crystal, case, method, remark, result
ligand-exchange pathway from RuF₅ + SiH(CH₃)₃ to RuHF₄ + SiF(CH₃)₃ in the gas phase, -, PW6B95-D3(BJ)//ωB97X-D3(BJ), not checked against measurements, "activation enthalpy ΔH‡ at 298 K (quartet pathway, relative to isolated reactants) -99.5 kJ mol⁻¹"
SiH₂I₂ + HN(CH₃)₂ → SiHI₂N(CH₃)₂ + H₂ (gas-phase protonolysis), -, CCSD(T)//ωB97X-D3(BJ), "the same calculation in ωB97M-V missed its lab check on activation energies; its basis overbinds saddles with such heavy atoms, so the barrier is probably too low", enthalpy of the singlet transition state relative to the separated reactants at 298 K 113.7 kJ mol⁻¹
gas-phase protolysis Ni(CH2CHCH2)Cp + HN(CH3)2 → Ni(N(CH3)2)Cp + CH3CHCH2, -, ωB97M-V//ωB97X-D3(BJ), this method missed its lab check on activation energies, enthalpy of the singlet transition state relative to the separated reactants at 298 K 73.1 kJ mol⁻¹
gas-phase formation of Nb(SiCl₃)I₄ and HI from NbI₅ and SiHCl₃ by silylation, -, ωB97M-V//ωB97X-D3(BJ), not checked against measurements, enthalpy of the singlet transition state relative to the separated reactants at 298 K 101.0 kJ mol⁻¹
gas-phase reaction of Ir(Me-amd)(CO) with CH₃CH₂I by oxidative addition to form Ir(Me-amd)(C₂H₅)I(CO), "Me-amd: N,N'-dimethylacetamidinate", r2SCAN-D4//ωB97X-D3(BJ), the same calculation in ωB97M-V missed its lab check on activation energies; backside and radical paths weren't searched, enthalpy of the singlet transition state relative to the separated reactants at 298 K -72.2 kJ mol⁻¹
"PtCl₂(CO) + HBr → PtHBrCl₂(CO) (gas phase, oxidative addition)", -, PBE0-D3(BJ)//ωB97X-D3(BJ), the same calculation in ωB97M-V missed its lab check on activation energies, enthalpy of the singlet transition state relative to the separated reactants at 298 K -14.9 kJ mol⁻¹
ligand-exchange pathway from HfF₄ + SiH₂I₂ to HfF₃I + SiH₂FI in the gas phase, -, PW6B95-D3(BJ)//ωB97X-D3(BJ), not checked against measurements, enthalpy of the singlet transition state relative to the separated reactants at 298 K 27.2 kJ mol⁻¹
protolytic ligand substitution of RhCl₃(g) with CH₃C(O)OH(g) that produces Rh(CH₃C(O)O)Cl₂(g) and releases HCl(g), -, ωB97M-V//ωB97X-D3(BJ), this method missed its lab check on activation energies; the saddle lies below the separated products; a ground state's spin is unsure, enthalpy of the singlet transition state relative to the separated reactants at 298 K -37.8 kJ mol⁻¹
the gas-phase abstraction Ir(Me-amd)(CO)2 + O → Ir(CH3NC(CH3)NCH2)(CO)2 + OH, "Me-amd: N,N'-dimethylacetamidinate", r2SCAN-D4//ωB97X-D3(BJ), the same calculation in ωB97M-V missed its lab check on activation energies; the saddle lies below the separated products, enthalpy barrier at 298 K with respect to the free reactants on the triplet potential energy surface -111.1 kJ mol⁻¹
ligand-exchange pathway from AlHF₂ + SiH₄ to AlH₂F + SiH₃F in the gas phase, -, PW6B95-D3(BJ)//ωB97X-D3(BJ), not checked against measurements; the saddle lies below the separated products, enthalpy of the singlet transition state relative to the separated reactants at 298 K 42.8 kJ mol⁻¹
BBr₃ + CH₃CH(CH₃)OH → BBr₂OCH(CH₃)₂ + HBr (gas-phase protonolysis), -, PBE0-D3(BJ)//ωB97X-D3(BJ), the same calculation in ωB97M-V missed its lab check on activation energies, enthalpy of the singlet transition state relative to the separated reactants at 298 K -6.5 kJ mol⁻¹
Ti(CH₃)(NH₂)Cl₂ + NH₃ → Ti(CH₃)(NH₂)₂Cl + HCl (gas-phase protonolysis), -, PBE0-D3(BJ)//ωB97X-D3(BJ), the same calculation in ωB97M-V missed its lab check on activation energies; the saddle lies below the separated products, enthalpy of the singlet transition state relative to the separated reactants at 298 K 50.7 kJ mol⁻¹
gas-phase protolysis Rh(MeCp)(chd) + CH₃OH → Rh(CH₃O)(chd) + MeCpH, "MeCpH: 1-methylcyclopentadiene, chd: 1,3-cyclohexadiene", PBE0-D3(BJ)//ωB97X-D3(BJ), the same calculation in ωB97M-V missed its lab check on activation energies; the saddle lies below the separated products, enthalpy of the singlet transition state relative to the separated reactants at 298 K 122.8 kJ mol⁻¹
the gas-phase ligand exchange SnH2Cl2 + SiH4 → SnH3Cl + SiH3Cl, -, CCSD(T)//ωB97X-D3(BJ), "not checked against measurements; its basis overbinds saddles with such heavy atoms, so the barrier is probably too low", enthalpy of the singlet transition state relative to the separated reactants at 298 K 138.6 kJ mol⁻¹
gas-phase formation of Al(SiCl₃)(CH₃)Cl and SiCl₃CH₃ from Al(CH₃)₂Cl and Si₂Cl₆ by silylation, -, PBE0-D3(BJ)//ωB97X-D3(BJ), not checked against measurements, enthalpy of the singlet transition state relative to the separated reactants at 298 K 90.3 kJ mol⁻¹
GeClF₃ + HF → GeF₄ + HCl (gas-phase protonolysis), -, PW6B95-D3(BJ)//ωB97X-D3(BJ), the same calculation in ωB97M-V missed its lab check on activation energies, enthalpy of the singlet transition state relative to the separated reactants at 298 K 90.4 kJ mol⁻¹
gas-phase abstraction pathway from Ga(CH₃)₃ + CF₃ to Ga(CH₂)(CH₃)₂ + CHF₃, -, r2SCAN-D4//ωB97X-D3(BJ), the same calculation in ωB97M-V missed its lab check on activation energies, doublet TS enthalpy relative to isolated reactants (T = 298 K) 14.9 kJ mol⁻¹
gas-phase CH₃OH addition to Mo((CH₃)₃CN)2(N(CH₃)₂)2 forming Mo((CH₃)₃CNH)((CH₃)₃CN)(N(CH₃)₂)2(CH₃O), -, PBE0-D3(BJ)//ωB97X-D3(BJ), not checked against measurements, enthalpy of the singlet transition state relative to the separated reactants at 298 K 40.0 kJ mol⁻¹
"MoO₂Cl₂ + HCOOH → MoO(HCOO)(OH)Cl₂ (addition, gas phase)", -, CCSD(T)//ωB97X-D3(BJ), "not checked against measurements; its basis overbinds saddles with such heavy atoms, so the barrier is probably too low", enthalpy of the singlet transition state relative to the separated reactants at 298 K 22.5 kJ mol⁻¹
AlCl₃ + PH₃ → Al(PH₂)Cl₂ + HCl (gas-phase protonolysis), -, ωB97M-V//ωB97X-D3(BJ), this method missed its lab check on activation energies; the saddle lies below the separated products, enthalpy of the singlet transition state relative to the separated reactants at 298 K 93.5 kJ mol⁻¹
Ti(NH₂)₂I₂ + NH₃ → Ti(NH₂)₃I + HI (gas-phase protonolysis), -, r2SCAN-D4//ωB97X-D3(BJ), the same calculation in ωB97M-V missed its lab check on activation energies; the saddle lies below the separated products, enthalpy of the singlet transition state relative to the separated reactants at 298 K 36.3 kJ mol⁻¹
"PtCl₂(CO)₂ + H₂S → PtH(SH)Cl₂(CO)₂ (gas phase, oxidative addition)", -, PW6B95-D3(BJ)//ωB97X-D3(BJ), the same calculation in ωB97M-V missed its lab check on activation energies, enthalpy of the singlet transition state relative to the separated reactants at 298 K 158.4 kJ mol⁻¹
gas-phase reaction MoOCl4 + SiH3OSiOSiH3 → MoO(SiCl(OSiH3)2)Cl3, "second reactant: a molecular model of a twofold Si, which is a silylene; surface modeled: silica", PBE0-D3(BJ)//ωB97X-D3(BJ), not checked against measurements, enthalpy of the singlet transition state relative to the separated reactants at 298 K -63.8 kJ mol⁻¹
gas-phase insertion reaction of SiHCl with SiH₂Cl₂ giving SiH₂ClSiHCl₂, -, PBE0-D3(BJ)//ωB97X-D3(BJ), the same calculation in ωB97M-V missed its lab check on activation energies, enthalpy of the singlet transition state relative to the separated reactants at 298 K -26.1 kJ mol⁻¹
gas-phase silylation Co(tmeda)Cl2 + SiHCl3 → Co(SiCl3)(tmeda)Cl + HCl, tmeda: tetramethylethylenediamine, PW6B95-D3(BJ)//ωB97X-D3(BJ), not checked against measurements, "activation enthalpy ΔH‡ at 298 K (quartet pathway, relative to isolated reactants) 142.4 kJ mol⁻¹"
exchange reaction SiH(CH₃)₂(N(CH₃)₂) (g) + BH₃ (g) → SiH₂(CH₃)(N(CH₃)₂) (g) + BH₂CH₃ (g), -, CCSD(T)//ωB97X-D3(BJ), not checked against measurements, enthalpy of the singlet transition state relative to the separated reactants at 298 K 42.2 kJ mol⁻¹
SiClF₂CH₃ + HF → SiClF₃ + CH₄ (gas-phase protonolysis), -, CCSD(T)//ωB97X-D3(BJ), the same calculation in ωB97M-V missed its lab check on activation energies, enthalpy of the singlet transition state relative to the separated reactants at 298 K 161.3 kJ mol⁻¹
gas-phase abstraction Cu(P(CH3)3)(acac) + H → Cu(CH3C(O)CHC(CH2)O)(P(CH3)3) + H2, acac: acetylacetonate, PBE0-D3(BJ)//ωB97X-D3(BJ), the same calculation in ωB97M-V missed its lab check on activation energies, doublet TS enthalpy relative to isolated reactants (T = 298 K) 13.6 kJ mol⁻¹
gas-phase reaction of Rh(Me-amd)(CO)₂ with CH₃CH₂I by oxidative addition to form Rh(Me-amd)(C₂H₅)I(CO)₂, "Me-amd: N,N'-dimethylacetamidinate", r2SCAN-D4//ωB97X-D3(BJ), the same calculation in ωB97M-V missed its lab check on activation energies; backside and radical paths weren't searched, enthalpy of the singlet transition state relative to the separated reactants at 298 K 132.6 kJ mol⁻¹
IrF₆ + CH₃CH₂OH → Ir(CH₃CH₂O)F₅ + HF (gas-phase protonolysis), -, r2SCAN-D4//ωB97X-D3(BJ), the same calculation in ωB97M-V missed its lab check on activation energies; strong spin-orbit coupling is left out, "activation enthalpy ΔH‡ at 298 K (quartet pathway, relative to isolated reactants) 119.5 kJ mol⁻¹"
AlH(CH₃)(NH₂) + NH₃ → AlH(NH₂)₂ + CH₄ (gas-phase protonolysis), -, ωB97M-V//ωB97X-D3(BJ), this method missed its lab check on activation energies, enthalpy of the singlet transition state relative to the separated reactants at 298 K 39.2 kJ mol⁻¹
gas-phase reaction NiCp2 + H2O → NiCp(OH) + CpH, -, CCSD(T)//PBE0-D3(BJ), not checked against measurements; the program warned about an electronic state; the barrier from the reactants' complex may be much higher, "ΔH‡ (298 K), one step, relative to separated reactants 127.8 kJ mol⁻¹"